Computed values

Ge/β-Mo2N(001) (single adatom, clean surface) | rev-vdW-DF2 | adatom–N bond length (shortest) at the lowest-barrier diffusion transition state 2.29 Å | saddle-point height over the outermost atom of the clean surface, lowest-energy hopping path 1.72 Å | Bader charge at the saddle point of the lowest-barrier hop 0.02 e | adatom spin moment magnitude (Hirshfeld) at the lowest-barrier hopping saddle point 0.00 Bohr magnetons